CoN3Th2 in Immm / r2SCAN+rVV10 / net magnetization 0.00 Bohr magnetons per atom
NbSe4Tl3 in I-43m / r2SCAN+rVV10 / net magnetization 0.00 Bohr magnetons per atom
UIr2Si2 in P4/nmm / r2SCAN meta-GGA / net magnetization 0.00 Bohr magnetons per atom
Ag2CrO2 in P-3m1 / r2SCAN meta-GGA / net magnetization 0.55 Bohr magnetons per atom
Ba3O5Zr in I4/mcm / r2SCAN meta-GGA / net magnetization 0.00 Bohr magnetons per atom
Ba2NiSi in Cmcm / r2SCAN meta-GGA / net magnetization 0.00 Bohr magnetons per atom
Tl2SiF6 in Fm-3m / r2SCAN meta-GGA / net magnetization 0.00 Bohr magnetons per atom
HgNPbZr2 in P-3m1 / r2SCAN meta-GGA / net magnetization 0.00 Bohr magnetons per atom
Br5P in Pbcm / HSE06+D3 / net magnetization 0.00 Bohr magnetons per atom
CuOPTh in P4/nmm / r2SCAN+rVV10 / net magnetization 0.00 Bohr magnetons per atom
NaLaS2 in Cmmm / r2SCAN meta-GGA / net magnetization 0.00 Bohr magnetons per atom
BeNi2 in I4/mmm / DFT (PBE) / net magnetization 0.00 Bohr magnetons per atom